Crystal	Space group	System	Theory	Remark	Result
Al (aluminum)	Fm-3m, #225	substitutional Na dopant	r2SCAN	not checked against measurements	solution energy (against bulk Na) 1.11 eV
TiAlN₂	I4₁/amd, #141	substitutional Re on the Al site, chemically ordered alloy	optB86b-vdW on r2SCAN geometries	not checked against measurements	solution energy (against bulk Re and bulk Al) 2.54 eV
NiSi₂ (nickel disilicide)	Fm-3m, #225	substitutional Rh on the Si site	RPBE on r2SCAN geometries	not checked against measurements; may not be converged with the cell's size	solution energy (against bulk Rh and bulk Si) -0.77 eV
Ti₂CN	I4₁/amd, #141	substitutional Li on the Ti site, chemically ordered alloy	r2SCAN	not checked against measurements	solution energy (against bulk Li and bulk Ti) 3.06 eV
W₂C (tungsten semicarbide)	P-31m, #162	N interstitial, lowest-energy site, N referenced to gas-phase N₂	PBEsol on rescaled r2SCAN geometries	not checked against measurements; the lowest interstitial has a host atom off its site, which may take a high barrier to reach; in the undisturbed crystal it would dissolve less, bind to vacancies more strongly and perhaps move faster	solution energy (without zero-point energy) 0.60 eV; solution energy (with zero-point energy from r2SCAN) 0.62 eV
Mo₂C (dimolybdenum carbide)	Pbcn, #60	substitutional Cr on the Mo site	PBEsol on r2SCAN geometries	not checked against measurements	solution energy (against bulk Cr and bulk Mo) 0.37 eV
Nb₂N (diniobium nitride)	P-31m, #162	substitutional Sb on the N site, energetically preferred site among the inequivalent ones	r2SCAN	not checked against measurements	solution energy (against bulk Sb and N2) 8.70 eV
Al₃Sc (scandium trialuminide)	Pm-3m, #221	substitutional Sb on the Al site	PBEsol on r2SCAN geometries	not checked against measurements	solution energy (against bulk Sb and bulk Al) 0.72 eV
Ti₃SiC₂ (titanium silicocarbide)	P6₃/mmc, #194	substitutional Ge on the C site	optB86b-vdW on r2SCAN geometries	not checked against measurements	solution energy (against bulk Ge and diamond) 3.79 eV
extra Be atom in organosilicate glass (SiCOH) with CH₂ as a quarter of its bridges	-	charge 0 e, most stable site in each amorphous cell, cell-averaged	HSE06 on r2SCAN geometries	not checked against measurements; the glass is a bond-switching model	solution energy (against a free Be atom) -2.78 eV
HfAl₂O₅ (amorphous)	-	one Kr atom, lowest-energy site in one cell, centered 0.64 Å from the nearest atom of the pristine glass, shortest contact Kr–Al 2.62 Å	r2SCAN+rVV10	not checked against measurements; a learned potential made the glass; bonds of the glass change	solution energy (from the free gas, negative if bound) 1.73 eV; zero-point correction to the solution energy 0.03 eV
an extra Mo atom in amorphous Ge2As3Se5	-	charge +4, Fermi level at mid-gap, mean over cells' lowest sites	r2SCAN	not checked against measurements; a learned potential made the glass; charge or spin leaves the guest in some cells; the guest binds to a flaw of the glass in some cells	solution energy (against bulk Mo) 3.19 eV; solution energy (against a free Mo atom) -2.43 eV
Zr	P63/mmc	Zn on Zr's site	r2SCAN	not checked against measurements	solution energy (against bulk Zn) -0.15 eV
Sc₂O₃ (amorphous)	-	one Ar atom, lowest-energy site in one cell, centered 2.08 Å from the nearest atom of the pristine glass, shortest contact Ar–O 2.66 Å	r2SCAN+rVV10	not checked against measurements; a learned potential made the glass; bonds of the glass change	solution energy (from the free gas, negative if bound) 1.11 eV; zero-point correction to the solution energy 0.03 eV
aluminum interstitial in amorphous Ta₃₆Si₁₄N₅₀	-	inserted into the largest voids, then relaxed, average over sites	r2SCAN	not checked against measurements; a learned potential made the glass; the glass settled further at some sites; an estimate, as the glass settled further at some sites	solution energy (against bulk Al) -0.39 eV
rhodium interstitial in amorphous GeO₂	-	in charge state +3, EF = (E_VBM + E_CBM)/2, averaged over the most favourable site per cell	r2SCAN	not checked against measurements; a learned potential made the glass	solution energy (against bulk Rh) 4.08 eV; solution energy (against a free Rh atom) -1.32 eV
Ta4N3	I4/mmm	Na on Ta's site, vacancy-ordered rock-salt structure, the lowest of the inequivalent sites	r2SCAN	not checked against measurements; the ideal crystal is unstable in this method	solution energy (against bulk Na and bulk Ta) 0.52 eV
amorphous SiO2 of ordinary density, built by bond switching	-	one HF molecule, at one cell's lowest site, centred 2.7 Å from the nearest atom of the undisturbed glass, closest contact H to O 1.76 Å	rev-vdW-DF2 on r2SCAN+rVV10 geometries	not checked against measurements; the glass is a bond-switching model	solution energy (from the free gas, negative if bound) -0.42 eV
WSi₂ (tungsten disilicide)	I4/mmm, #139	substitutional Be on the W site	RPBE on r2SCAN geometries	not checked against measurements; may not be converged with the cell's size	solution energy (against bulk Be and bulk W) 3.34 eV
IrAl	Pm-3m, #221	substitutional Zr on the Ir site	optB86b-vdW on r2SCAN geometries	not checked against measurements; a structure wasn't relaxed in its final electronic state; may not be converged with the cell's size	solution energy (against bulk Zr and bulk Ir) 2.57 eV
tin interstitial in amorphous TiN	-	inserted into the largest voids, then relaxed, average over sites	RPBE on r2SCAN geometries	not checked against measurements; a learned potential made the glass; the glass settled further at some sites; an estimate, as the glass settled further at some sites	solution energy (against bulk Sn) 2.16 eV
W (tungsten)	Pm-3n, #223	C interstitial, C at the most stable site, with 5 W neighbors, diamond reference	RPBE on rescaled r2SCAN geometries	the same calculation in r2SCAN missed its lab check on heats of solution	solution energy (without zero-point energy) 1.76 eV
Nb₂O₅ (amorphous)	-	one Kr atom, lowest-energy site in one cell, centered 2.88 Å from the nearest atom of the pristine glass, shortest contact Kr–O 2.97 Å	PBE0-D3(BJ) on r2SCAN+rVV10 geometries	not checked against measurements; a learned potential made the glass	solution energy (from the free gas, negative if bound) -0.07 eV
extra yttrium atom in amorphous SiOₓ where x = 1.5	-	in charge state +1, EF = (E_VBM + E_CBM)/2, averaged over the most favourable site per cell	r2SCAN+rVV10 on r2SCAN geometries	not checked against measurements; the glass is a bond-switching model; the glass settled further in some cells	solution energy (against bulk Y) -0.33 eV; solution energy (against a free Y atom) -4.67 eV